Calculated properties

Crystal & Symmetry & Case & Method & Remark & Result & experiment \\
\hline
CIN & R3m & at 4 GPa & HSE06+D3 & - & average volume per atom 20.7 Å³ per atom & - \\
Ca3SnF2 & Cmcm, No. 63 & - & DFT (PBEsol) & doubtful: two programs disagree under PBEsol & effective mass of electrons 0.63 m0 & - \\
primitive-mixed CuAu Cu2ZnSnS4 & - & - & DFT (PBEsol) & - & DOS near EF (about ±0.2 eV) 0.075 states/eV per atom & - \\
YTaO4 & Cmc21, No. 36 & - & OFR2 & doubtful & hole effective mass (harmonic mean over directions) 2.188 m0 & - \\
MgPb3Sn2Te6 & C2/m, No. 12 & external pressure of 8 GPa & r2SCAN+rVV10 & - & average volume per atom 28.1 Å³ per atom & - \\
NaLiTe & F-43m, No. 216 & - & mTASK & - & effective mass of electrons 0.41 m0 & - \\
ScBN2 & P2/m, No. 10 & - & PET-OMat-S (machine-learned potential) & - & softest optical mode frequency at q = 0 (negative if unstable) -473.3 cm⁻¹ & - \\
TaW3Mo4 & Pmmm, No. 47 & - & PET-OMat-S (machine-learned potential) & - & Hill-averaged shear modulus GH 120.5 GPa; Young's modulus (Voigt–Reuss–Hill average) 313.6 GPa; Hill-averaged Poisson ratio 0.301; longitudinal acoustic velocity (polycrystalline average) 5.440 km s⁻¹; polycrystalline transverse sound velocity 2.902 km s⁻¹; elastic Debye temperature θD 381.5 K & - \\
Mg6AlGa & P4/mmm, No. 123 & keeping the Mg6AlSn lattice & r2SCAN meta-GGA & - & mean nearest-neighbour distance 3.106 Å; ⟨dNN⟩ (Ga site, 12-fold coordination) 3.107 Å & - \\
Bi2Sb2S3Se3 & R3m, No. 160 & - & PET-OMAD-S+D3(BJ) (machine-learned potential) & - & average volume per atom 24.4 Å³ per atom & - \\
Y3MoRu4 & P4/mmm, No. 123 & - & LAK & - & calculated VBM–CBM gap 0.00 eV & - \\
PbF2 & Fm-3m, No. 225 & - & PET-OMAD-S (machine-learned potential) & - & Hill-averaged shear modulus GH 19.08 GPa; Young's modulus (Voigt–Reuss–Hill average) 52.33 GPa; elastic stiffness constant C11 95.65 GPa; elastic stiffness constant C12 53.61 GPa; elastic stiffness constant C44 17.89 GPa; Hill-averaged Poisson ratio 0.371 & shear modulus = 22.97 GPa (fluorite, 300 K, Hill average of single-crystal elastic constants, ultrasonic pulse), Young's modulus = 60.6 GPa (β), C11 = 88.8 GPa (cubic, single crystal, 300 K), C12 = 47.2 GPa (cubic, single crystal, 300 K), C44 = 24.54 GPa (cubic, single crystal, 300 K), Poisson's ratio = 0.333 (fluorite, 300 K, Hill average of single-crystal elastic constants, ultrasonic pulse) \\
TlHCl & I4/mmm, No. 139 & - & DFT-LDA & - & calculated lowest direct bandgap 3.298 eV & - \\
PbGe2SeTe2 & P3m1, No. 156 & - & rVV10 & - & average volume per atom 29.9 Å³ per atom & - \\
GaB3As4 & R3m & at 10 GPa & HSE12 & doubtful & calculated lowest direct bandgap 1.697 eV & - \\
YNi3Al2 & Cmmm, No. 65 & - & HSE06 hybrid DFT & doubtful: it includes the strain energy of another functional's geometry & formation energy per atom -0.60 eV per atom & - \\